First-principles data

MACE-MPA-0 (machine-learned potential) run on trigonal Ti3Mn8Al (No. 156) finished: frequency of the lowest Γ-point optical mode (negative values denote imaginary frequencies) = 93.32 1/cm
DFT-PBEsol run on cubic Ru3Ga (No. 221) finished: frequency of the lowest Γ-point optical mode (negative values denote imaginary frequencies) = 49.83 1/cm
MACE-MPA-0 (machine-learned potential) run on rhombohedral ScSbGa2O6 (No. 146) finished: frequency of the lowest Γ-point optical mode (negative values denote imaginary frequencies) = 58.96 1/cm
PET-OMat-S (machine-learned potential) run on tetragonal Co2TaAl (No. 123) finished: frequency of the lowest Γ-point optical mode (negative values denote imaginary frequencies) = 137.8 1/cm
MACE-MPA-0 (machine-learned potential) run on MnAu6Cd (C2/m) finished: frequency of the lowest Γ-point optical mode (negative values denote imaginary frequencies) = 45.23 1/cm
DFT (r2SCAN) run on Y2Co5Sb2 (P4/mmm) (remark: doubtful) finished: frequency of the lowest Γ-point optical mode (negative values denote imaginary frequencies) = 24.55 1/cm
DFT (r2SCAN) run on orthorhombic Lu3NbO7 (No. 63) finished: frequency of the lowest Γ-point optical mode (negative values denote imaginary frequencies) = -91.43 1/cm, ε∞ (isotropic average) = 4.679, directionally averaged long-wavelength refractive index = 2.163
PET-OMat-S (machine-learned potential) run on MgRh2Zn3Si2 (P3m1) finished: frequency of the lowest Γ-point optical mode (negative values denote imaginary frequencies) = 90.70 1/cm